When the initial complex formed between Mo(NH2)Cl3 and NH3 in the gas phase before protolytic cleavage to Mo(NH2)2Cl2 and HCl (triplet) is calculated with ωB97X-D3(BJ), the Mo–Cl separation for the bond that undergoes scission in the reaction is 2.29 angstrom, the bond order (Mayer) of the Mo–Cl bond broken on going from reactants to products is 0.97, the H–N separation for the bond that undergoes scission in the reaction is 1.02 angstrom, the bond order (Mayer) of the H–N bond broken on going from reactants to products is 0.96, the r(Mo–N) for the bond made in the reaction is 2.27 angstrom and the molybdenum-nitrogen bond order from Mayer analysis for the bond that the reaction forms is 0.41.

When the post-reactive complex for MoO(CH3)Cl3 + Al(CH3)3 → MoO(CH3)2Cl2 + Al(CH3)2Cl (ligand exchange, gas phase) (singlet) is calculated with ωB97X-D3(BJ), the Mo–Cl separation for the bond that undergoes scission in the reaction is 2.78 angstrom, the bond order (Mayer) of the Mo–Cl bond broken on going from reactants to products is 0.41, the Al–C separation for the bond that undergoes scission in the reaction is 3.80 angstrom, the bond order (Mayer) of the Al–C bond broken on going from reactants to products is 0.00, the r(Mo–C) for the bond made in the reaction is 2.18 angstrom and the molybdenum-carbon bond order from Mayer analysis for the bond that the reaction forms is 1.04.